Simulation summary

F-43m GaAs containing 3.4×10²⁰ cm⁻³ of S_As defects (1.56% of As sites), neutral dopants on a regular lattice, r2SCAN cell of the dopant-free crystal by DFT (r2SCAN) (remark: not checked against measurements) -> spin-orbit correction to the Fermi energy measured from the conduction band minimum of the undoped host with rigid bands at the same electron density -0.001 eV
amorphous In-Ga oxide (In:Ga = 1:1), O atom (bonded to 1 In and 2 Ga at 1.81 to 2.12 Å) (the lower in coupling of 2 such), defect-free, quenched sample 4 by r2SCAN with semicore states (remark: such values missed their lab check; a learned potential made the glass) -> ¹⁷O quadrupolar coupling constant C_Q 4.06 MHz
gas-phase dissociative electron attachment e⁻ + W(NtBu) → W + NtBu⁻ by CCSD(T)//ωB97X-D3(BJ) (remark: not checked against measurements; some of this molecule's thresholds have a large triples correction; a ground state's spin is unsure) -> thermochemical threshold E_th(0 K) 5.25 eV
gaseous GeFBr2, name: dibromofluorogermyl radical by ωB97X-D3(BJ) -> distance between Ge and F 1.736 Å, distance from central Ge to ligand Br 2.291 Å, Br–Ge–Br angle 111 °, Br–Ge–F angle 106 °
β-gallium oxide, arsenic at the oxygen position (AsO), at the O site with 4 Ga neighbors (average distance 2.01 Å), spin moment 1 μB in the +4 charge state and 0 μB in the +3 charge state by DFT (r2SCAN) (remark: it has rearranged away from the named sites; one charge is never the lowest (negative U); an unsure charge correction; such values missed their lab check) -> relaxation energy in charge state +4, from the equilibrium geometry of charge state +3 1.47 eV, relaxation energy in charge state +3, from the equilibrium geometry of charge state +4 1.38 eV
non-crystalline In-Zn oxide of metal composition In:Zn = 2:1, Zn atom (bonded to 4 O; 3.45 Å from the defect) at an O vacancy (charge +2; the missing O was bonded to 3 In; nearest metals In at 2.2 Å, In at 2.4 Å, In at 2.6 Å, In at 3.2 Å and Zn at 3.3 Å) by LAK on r2SCAN geometries (remark: such values missed their lab check; a learned potential made the glass) -> ⁶⁷Zn quadrupole coupling constant (C_Q) 27.5 MHz
migration of C along a Σ3 [1-10](111) symmetric tilt grain boundary in fcc-Rh by DFT (r2SCAN) (remark: this method missed its lab check) -> energy of C in the substitutional position above its ground-state configuration there 1.19 eV, energy of C in the interstitial position above its ground-state configuration there 0.00 eV
Al adatom on freestanding perfect graphene, biaxially stretched by 2% by r2SCAN+rVV10 (remark: this method missed its lab check; may not be converged) -> binding energy at the most stable site, relative to the free atom (positive = bound) 1.24 eV, saddle-point energy for permeation relative to the free atom 7.03 eV, energy of the Al atom at its global minimum site, bulk Al as reference 2.50 eV, ΔE_TS for passing through the sheet (ref. bulk Al) 10.76 eV
Ge in Fd-3m, interstitial Au at the extrinsic stacking fault on (111), charge +1 by PBEsol on rescaled r2SCAN geometries (VASP) (remark: not checked against measurements; the reference site may not be converged) -> minimum segregation energy over sites in or beside the fault (negative for attraction) -0.114 eV
amorphous In-Ga-Zn oxide (In:Ga:Zn = 1:1:4), Zn atom (bonded to 4 O; 3.20 Å from the defect) at an O vacancy (charge +2; the missing O was bonded to 1 In and 3 Zn; nearest metals In at 2.0 Å, Zn at 2.4 Å, Zn at 2.4 Å, Zn at 2.5 Å and Zn at 3.1 Å) by LAK on r2SCAN geometries (remark: such values missed their lab check; a learned potential made the glass) -> ⁶⁷Zn quadrupole coupling constant (C_Q) 32.4 MHz
the reaction cyclo[C(O)CH2CH2CHCHCH2CH2CH]* + O* → cyclo[C(O)CH2CHCHCHCH2CH2CH]* + OH* on Cu(111) by RPBE//rev-vdW-DF2 -> transition-state energy relative to the separately adsorbed reactants 0.72 eV
MgCp2 adsorbed on bare α-Al2O3(0001), coverage 0.73 per nm², intact by r2SCAN+rVV10 (remark: partly dissociated, with a bond stretched by over 18%) -> shortest bond length between an C atom of the adsorbate and an Al atom of the surface 2.10 Å, shortest bond length between an Mg atom of the adsorbate and an O atom of the surface 1.97 Å, maximum adsorption-induced Mg–C bond length change 2.079 Å, largest C-C bond length change upon adsorption -0.035 Å